When CaPu3Br8 in R-3m, No. 166 is calculated with r²SCAN+rVV10, the exfoliation energy normalised by in-plane area is 11.5 meV/Å², the E_exf is 62 meV/atom, the monolayer WF is 3.23 eV and the net magnetisation M of the isolated layer is 18 μB per formula unit.